First-principles data

Crystal  System  Functional  Remark  d(H–C) of the reacting pair at the TS [Å]  d(Ru–O) of the reacting pair at the TS [Å]  d(O–H) of the reacting pair at the TS [Å]  d(Ru–C) of the reacting pair at the TS [Å]
a-SiO2 with a surface OH coverage of 4.1 per nm²  reaction O-H* + Ru(dmbd)(CO)3 → O-Ru(CO)3(dmbd·H)* (Ru(dmbd)(CO)3 = tricarbonyl(2,3-dimethylbutadiene)ruthenium) at a full inhibitor layer of bis(dimethylamino)dimethylsilane (bound by SiMe2(NMe2)2 + H* → SiC4H12N* + C2H7N; 2.1 per nm²), less one molecule per cell,, 1.45 nm² of surface per supercell  r2SCAN+rVV10  one patch of a glass that a learned potential made; the reference layer relaxed to a lower form; the slab has a lower form  1.41  2.20  1.25  2.28